DFT results

With HSE06+D3, we obtain for a freestanding sheet of monoclinic WMoS2Se2 (space group P2/m, No. 10) (1-layer) (remark: doubtful) an electron affinity of 4.10 eV.
Calculations on a freestanding sheet of monoclinic Zr2TiS4Se2 (space group Cm, No. 8) (N = 2 layers) with HSE06+D3(BJ) (remark: doubtful) yield an electron affinity of 5.20 eV.
With DFT (PBEsol), we obtain for a (1 0 0)-oriented surface of orthorhombic Na4TlI5 (sodium thallium iodide) (space group Immm, No. 71) (film 9.1 angstroms in thickness) an electron affinity of 2.24 eV.
With TM, we obtain for a (11-20)-oriented surface of trigonal CaAg2S2 (calcium silver sulfide) (space group P-3m1, No. 164) (film 4.1 angstroms in thickness) an electron affinity of 3.44 eV.
With r2SCAN meta-GGA, we obtain for the (11-20) surface of Ga4AlN2As3 (space group R3m) (7.3 Å film) an electron affinity of 3.85 eV.
With DFT (PBEsol), we obtain for a (0 1 0)-oriented surface of monoclinic SrSn5Te6 (strontium tin telluride) (space group C2/m, No. 12) (film 20.2 angstroms in thickness) an electron affinity of 4.42 eV.
Calculations on a (11-20)-oriented surface of rhombohedral YInSe3 (yttrium indium selenide) (space group R3c, No. 161) (film 14.1 angstroms in thickness) with r2SCAN meta-GGA yield an electron affinity of 4.79 eV.
Calculations on a (1 0 0)-oriented surface of tetragonal Mg3ZnO4 (magnesium zinc oxide) (space group P4/nmm, No. 129) (film 4.5 angstroms in thickness) with HISS yield an electron affinity of 2.79 eV.
With r2SCAN+rVV10, we obtain for a (0 1 0)-oriented surface of monoclinic Sr2PbSnO6 (strontium lead tin oxide) (space group P2_1/c, No. 14) (film 11.8 angstroms in thickness) an electron affinity of 5.14 eV.
As measured, Cr2O3 (R-3c) has an electron affinity of 3.93 eV. Calculations on the (0 1 0) orthorhombic chromia surface (space group Immm, No. 71) (film 3.9 angstroms in thickness) with r2SCAN meta-GGA (remark: not the ground state) yield an electron affinity of 3.58 eV.
With HISS, we obtain for a sheet of Li2HfCl6 (space group R-3) (1 layer) an electron affinity of 3.26 eV.
With BLYP, we obtain for a (1 1 0)-oriented surface of tetragonal CdSn3Se4 (cadmium tin selenide) (space group P4/mmm, No. 123) (film 11.8 angstroms in thickness) an electron affinity of 3.67 eV.
Calculations on a (1 0 0)-oriented surface of orthorhombic MgCd2S3 (magnesium cadmium sulfide) (space group Cmc2_1, No. 36) (film 6.1 angstroms in thickness) with HSE06 hybrid DFT yield an electron affinity of 3.41 eV.
With optB88-vdW, we obtain for neutral V(F) in a sheet of zirconium tetrafluoride (40-atom host supercell) an electron affinity of 3.95 eV.
With SCAN+rVV10, we obtain for a (0 1 0)-oriented surface of monoclinic InGaTe3 (indium gallium telluride) (space group Cc, No. 9) (film 12.8 angstroms in thickness) an electron affinity of 4.30 eV.
With HSEsol, we obtain for a film, in (100) orientation, of K2MgGeSe4 (about 12 Å thick, orientation given in the ordered crystal's axes, with tellurium in place of the outermost selenium) an electron affinity of 3.80 eV.
With DFT-LDA, we obtain for the (10-10) trigonal Pb3Sn3S2Se4 surface (space group P-3m1, No. 164) (film 10.9 angstroms in thickness) an electron affinity of 4.44 eV.
With HSE06 hybrid DFT, we obtain for the (0001) rhombohedral NiGeO3 surface (space group R-3, No. 148) (film 9.1 angstroms in thickness) an electron affinity of 2.17 eV.
Calculations on a (11-20)-oriented surface of trigonal Rb2YScS4 (rubidium yttrium scandium sulfide) (space group P-3m1, No. 164) (film 9.8 angstroms in thickness) with BEEF-vdW yield an electron affinity of 2.55 eV.
With DFT (PBEsol), we obtain for the (1 1 0) tetragonal Al2SiS surface (space group I-42d, No. 122) (film 3.9 angstroms in thickness) an electron affinity of 3.94 eV.
Calculations on the (1 0 0) orthorhombic Cd2STe surface (space group Pmn2_1, No. 31) (film 13.1 angstroms in thickness) with r2SCAN meta-GGA yield an electron affinity of 4.08 eV.
With vdW-DF-cx, we obtain for the (010) surface of orthorhombic ZnGeN2 (space group Pna21) (6.4 Å film) an electron affinity of 4.17 eV.
Calculations on the (010) surface of Cd2HgSeTe2 (space group Cmc21) (11.7 Å film) with HSE06 hybrid DFT yield an electron affinity of 4.13 eV.
Calculations on a freestanding sheet of WMoS4 (tungsten molybdenum sulfide) with r2SCAN meta-GGA yield an electron affinity of 4.21 eV.